Computed values

compound	space group	system	method	remark	E<sub>f</sub> [eV]
BiY<sub>6</sub>Mg<sub>5</sub>	Immm, #71	neutral missing Y atom (next to 1 Bi, 7 Mg and 6 Y), 24-atom cell, from the pure elements	r²SCAN	-	1.61
Al<sub>3</sub>PtTi<sub>2</sub>	Cmmm, #65	neutral missing Al atom (next to 4 Al, 4 Pt and 4 Ti), 36-atom cell, from the pure elements	MACE-MPA-0 (machine-learned potential)	-	1.93
In5GaS8	I-4	neutral Ga interstitial, 28-atom cell, from the pure elements	PET-MAD-S 1.6 (machine-learned potential)	-	0.57
Al<sub>2</sub>Ru<sub>4</sub>TaTi	P4/mmm, #123	neutral missing Ti atom, 32-atom cell, from the pure elements	PET-OMat-S (machine-learned potential)	-	4.97
Pt<sub>9</sub>NbZr<sub>2</sub>	P4/mmm, #123	neutral missing Pt atom (site 3 of 4), 24-atom cell, from the pure elements	r²SCAN+rVV10	-	2.29
Pt<sub>13</sub>Fe<sub>3</sub>	Amm2, #38	neutral missing Fe atom (next to 3 Fe and 9 Pt), 32-atom cell, Fe-rich	r²SCAN	doubtful: it includes the strain energy of another functional's geometry	1.57
Cd2HgTe3	C2	neutral Te vacancy (4-fold site), 24-atom cell, from the pure elements	GGA-PBEsol	-	1.63
CoFe<sub>6</sub>Ge	P4/mmm, #123	neutral Fe-on-Ge antisite, 32-atom cell, from the pure elements	MACE-MPA-0 (machine-learned potential)	-	0.15
Rb2Cu2STe	Amm2	neutral Rb vacancy (next to 4 Cu, 4 S and 1 Te), 36-atom cell, from the pure elements	MACE-MPA-0 (machine-learned potential)	-	1.93
Al<sub>5</sub>NiMo<sub>2</sub>	P4/mmm, #123	neutral missing Ni atom, 32-atom cell, from the pure elements	PET-OMat-S (machine-learned potential)	-	1.16
La6IrO12	R-3	neutral O vacancy (next to 1 Ir), 38-atom cell, from the pure elements	MACE-MPA-0 (machine-learned potential)	-	2.71
In<sub>2</sub>Y<sub>6</sub>CO	Fm-3m, #225	neutral C self-interstitial, 30-atom cell, from the pure elements	PET-OMAD-S (machine-learned potential)	-	0.75
Sn<sub>5</sub>AgSr<sub>2</sub>	I4mm, #107	neutral missing Sn atom (8-fold site), 32-atom cell, from the pure elements	HSE	doubtful: it includes the strain energy of another functional's geometry	0.67
Sn<sub>2</sub>TaS<sub>2</sub>Se<sub>4</sub>	P3m1, #156	neutral missing Ta atom, 36-atom cell, from the pure elements	r²SCAN	doubtful: it includes the strain energy of another functional's geometry	2.94
CoRu<sub>3</sub>TaTi<sub>3</sub>	P4mm, #99	neutral Ru-on-Co antisite, 32-atom cell, from the pure elements	MACE-MPA-0 (machine-learned potential)	-	-0.53
CuLaMg<sub>4</sub>	P-62m, #189	neutral missing Mg atom (next to 2 Cu, 2 La and 8 Mg), 54-atom cell, from the pure elements	HSE	doubtful: it includes the strain energy of another functional's geometry	1.22